Computed values

## URu2Si2 [I4/mmm]
optB88-vdW results
formation energy: -0.6 eV/atom

## Heusler Ru2MnGa [Fm-3m]
LAK results
formation energy: -0.3 eV/atom